| Compound | Case | Theory | Remark | Result |
|---|---|---|---|---|
| clean Co(0001) | ordered monolayer of the phosphonic acid C12H27O3P (R-PO(OH)2 → RPO3H* + ½ H2, R = dodecyl) | r2SCAN+rVV10 on rev-vdW-DF2 geometries | not checked against measurements; a small difference, which magnifies errors | reaction energy ΔE_r per molecule inserted into the monolayer (from 3.81 to 4.76 molecules/nm², negative if downhill) -2.6 eV |
| unmodified GaN (10-10) surface | ordered monolayer of the phosphonic acid C18H39O3P (R-PO(OH)2 → RPO3H* + H*, R = octadecyl, H* on a surface anion) | BEEF-vdW on rev-vdW-DF2 geometries | not checked against measurements; a small difference, which magnifies errors; at one density or more, protons moved, so the layer isn't quite the equation's product | reaction energy ΔE_r per molecule inserted into the monolayer (from 2.43 to 3.04 molecules/nm², negative if downhill) -5.7 eV; reaction energy ΔE_r per molecule inserted into the monolayer (from 3.04 to 4.06 molecules/nm², negative if downhill) -1.9 eV |
| bare wurtzite ZnO(10-10) | ordered monolayer of the thiol C2H6S (R-SH → RS* + H*, R = ethyl, H* on a surface anion) | rev-vdW-DF2 | not checked against measurements; a small difference, which magnifies errors | reaction energy ΔE_r per molecule inserted into the monolayer (from 2.98 to 3.98 molecules/nm², negative if downhill) -1.8 eV; reaction energy ΔE_r per molecule inserted into the monolayer (from 3.98 to 4.47 molecules/nm², negative if downhill) -1.4 eV |
| clean Pd(111) | ordered monolayer of the thiol C12H26S (R-SH → RS* + ½ H2, R = dodecyl) | rev-vdW-DF2 | not checked against measurements; r2SCAN+rVV10's magnetism here may be an artefact; a small difference, which magnifies errors | reaction energy ΔE_r per molecule inserted into the monolayer (from 3.81 to 4.36 molecules/nm², negative if downhill) -2.0 eV; reaction energy ΔE_r per molecule inserted into the monolayer (from 4.36 to 5.09 molecules/nm², negative if downhill) -1.1 eV |
| bare monoclinic ZrO2(001) | ordered monolayer of the amine C18H39N (R-NH2 → RNH2*, R = octadecyl) | rev-vdW-DF2 | not checked against measurements; the surface may rebuild to a lower form; a small difference, which magnifies errors; at one density or more, includes a rearrangement of the surface | reaction energy ΔE_r per molecule inserted into the monolayer (from 2.48 to 3.73 molecules/nm², negative if downhill) -3.0 eV |
| bare rutile TiO2(110) | ordered monolayer of the carboxylic acid C7H6O2 (R-COOH → RCOO* + H*, R = phenyl, H* on a surface anion) | optB88-vdW on rev-vdW-DF2 geometries | not checked against measurements; sensitive to the slab's thickness; a small difference, which magnifies errors; at one density or more, not every molecule is bonded to the surface; at one density or more, protons moved, so the layer isn't quite the equation's product | reaction energy ΔE_r per molecule inserted into the monolayer (from 3.49 to 5.23 molecules/nm², negative if downhill) -1.5 eV |
| bare α-Al2O3(1-102) | ordered monolayer of the carboxylic acid C19H38O2 (R-COOH → RCOO* + H*, R = octadecyl, H* on a surface anion) | BEEF-vdW on rev-vdW-DF2 geometries | not checked against measurements; a small difference, which magnifies errors | reaction energy ΔE_r per molecule inserted into the monolayer (from 2.74 to 4.11 molecules/nm², negative if downhill) -3.7 eV |
| unmodified MgO (100) surface | ordered monolayer of the sulfonic acid C12H26O3S (R-SO3H → RSO3* + H*, R = dodecyl, H* on a surface anion) | optB88-vdW on rev-vdW-DF2 geometries | not checked against measurements; a small difference, which magnifies errors | reaction energy ΔE_r per molecule inserted into the monolayer (from 3.25 to 3.79 molecules/nm², negative if downhill) -1.8 eV; reaction energy ΔE_r per molecule inserted into the monolayer (from 3.79 to 4.55 molecules/nm², negative if downhill) -4.9 eV |
| bare β-Ga2O3(010) | ordered monolayer of the carboxylic acid C13H26O2 (R-COOH → RCOO* + H*, R = dodecyl, H* on a surface anion) | r2SCAN+rVV10 on rev-vdW-DF2 geometries | not checked against measurements; the uncoated surface has a lower, rebuilt form; a small difference, which magnifies errors | reaction energy ΔE_r per molecule inserted into the monolayer (from 1.46 to 2.91 molecules/nm², negative if downhill) -3.0 eV; reaction energy ΔE_r per molecule inserted into the monolayer (from 2.91 to 4.37 molecules/nm², negative if downhill) -3.3 eV |
| bare tetragonal SrTiO3(001), SrO-ended | ordered monolayer of the sulfonic acid C6H6O3S (R-SO3H → RSO3* + H*, R = phenyl, H* on a surface anion) | optB88-vdW on rev-vdW-DF2 geometries | not checked against measurements; a small difference, which magnifies errors; at one density or more, includes a rearrangement of the surface | reaction energy ΔE_r per molecule inserted into the monolayer (from 3.30 to 4.95 molecules/nm², negative if downhill) -2.2 eV |
| bare NiAl(110) | ordered monolayer of the carboxylic acid C12H25NO2 (R-COOH → RCOO* + ½ H2, R = 11-aminoundecyl) | BEEF-vdW on rev-vdW-DF2 geometries | not checked against measurements; a small difference, which magnifies errors | reaction energy ΔE_r per molecule inserted into the monolayer (from 3.46 to 4.33 molecules/nm², negative if downhill) -2.1 eV |